DFT results

Within DFT-r2SCAN, triclinic BaSr3Be4F16 (space group P1) is found to have a shear modulus of 29 GPa and a Young's modulus of 75 GPa. monoclinic GdYGaHf3N3 (space group C2/m) was studied in DFT-r2SCAN, where its calculated band gap equals 0.00 eV. monoclinic HfSnO3 (space group P21/c) was studied in DFT-r2SCAN, where its bulk modulus equals 65 GPa. Within r2SCAN+rVV10, PbSn7Te8 (space group R3m) is found to have a flatness of the equilibrium shape of 1.01. Within DFT-r2SCAN, orthorhombic Ag8GeS6 (100) (space group Pna21) (remark: perhaps lowered by a distortion) is found to have a surface energy of 0.38 J/m2. Within DFT-r2SCAN, La2WMoN6 (space group Pc) is found to have a formation energy of -1.13 eV/atom. Within r2SCAN+U+rVV10, dehydroxylated pyrophyllite (Al2Si4O11) (space group P-1) is found to have a formation energy of -3.13 eV/atom. monoclinic LiBaLaWO6 (space group Pc) (ion: Li, by: vacancy, directions: 1) was studied in a learned potential (on structures that it relaxed and DFT didn't), where its migration barrier for Li by vacancies along the easiest path, by a learned potential equals 3.00 eV. Within r2SCAN+rVV10, cubic Ga6AlAs4Te4 (space group F-43m) is found to have a bulk modulus of 49 GPa. orthorhombic AgSO4 (space group Pnma) was studied in DFT-r2SCAN, where its density equals 4.18 g/cm³, its energy above competing phases equals -14 meV/atom and its cohesive energy equals 3.87 eV/atom. tetragonal PbIF (001) (space group P4/nmm) (against: water) was studied in band alignment in G0W0 (on r2SCAN's bands), where its ionisation energy by G0W0 equals 7.68 eV, its electron affinity by G0W0 equals 4.25 eV, its margin for making hydrogen at pH 7 by G0W0 equals -0.22 eV, its margin for making oxygen at pH 7 by G0W0 equals 2.42 eV and its limiting margin for splitting neutral water by G0W0 at the most stable face equals -0.22 eV. monoclinic GaAl3N4 (space group Cm) was studied in r2SCAN+rVV10, where its shear modulus equals 127 GPa and its Young's modulus equals 316 GPa. Within the study of adsorption in HSE06 (starting from r2SCAN's structures), monoclinic Cu2BeSiSe2S2 (20-1) (space group C2) is found to have an adsorption energy of CO by HSE06 of -0.81 eV. hexagonal Ti12Ta6Sn5C12Sb4 (space group P-62m) was studied in DFT-r2SCAN, where its volume equals 14.8 Å³/atom. Within DFT-HSE06, monoclinic Na2GeS3 (space group P21/c) is found to have a calculated band gap of 3.68 eV. Within DFT-HSE06, monoclinic Th2SiO6 (space group C2/c) is found to have a calculated band gap of 6.07 eV.